Calculated properties

Calculations on Cl on S's site in Cu3PS4 (Pmn21) (site 4b at 0.24 0.67 0.62) with HSE06 hybrid DFT (remark: further charges may be stable) yield a transition level ε(0/-1) measured from the VBM of 0.92 eV and a transition level ε(0/-1) measured down from the CBM of 1.32 eV.

With HSE06 hybrid DFT, we obtain for a vacancy of Ge next to interstitial F in diamond-cubic Ge (Fd-3m) a complex binding energy for Fermi level at the valence band maximum (positive if bound) of 1.71 eV, a complex binding energy for Fermi level in the middle of the gap (positive if bound) of 1.34 eV, a complex binding energy for Fermi level at the conduction band minimum (positive if bound) of 0.61 eV and a complex binding energy for neutral pair from neutral constituents (positive if bound) of 1.90 eV.

Calculations on a H-site vacancy in hexagonal NaPO3NH3 (P6_3, hexagonal) (Δμ from equilibrium with the host's decomposition products) with r²SCAN with HSE06 band edges yield a formation energy with the Fermi level at midgap of 1.22 eV.

Calculations on the (012) orthorhombic HgGeS surface (Pmmn, orthorhombic) (top layer Ge, then Hg) with r²SCAN+rVV10 yield a specific surface energy of 0.3 J m⁻².

With r2SCAN meta-GGA, we obtain for the (001) tetragonal MnFeAs surface (top layer Mn, then As) a vacuum work function of 3.4 eV.

Calculations on monoclinic C5H12BaCl2O11P2 (C2/m, monoclinic) with r²SCAN+rVV10 yield a layer height h from lowest to highest nucleus of 12.12 Å, a layer strain upon isolation from the bulk of 0.0 %, a stacking period per layer in the parent crystal of 12.54 Å and a distance of closest approach between atoms of different layers of 2.53 Å.

Calculations on Ni and Zr on each other's sites in C16 Zr2Ni (I4/mcm) (charge: 0) with r2SCAN meta-GGA yield a ΔE for site exchange of a nearby atom pair of 1.93 eV.

With DD-RSH-CAM, we obtain for a H interstitial in orthorhombic strontium titanium oxide (SrTiO3) (Imma, orthorhombic) (remark: By its imaginary polar vibration the perfect crystal would distort at 0 K, and these numbers are for the undistorted form) a transition level ε(+1/0) measured from the VBM of 4.31 eV and a transition level ε(+1/0) measured down from the CBM of 0.00 eV.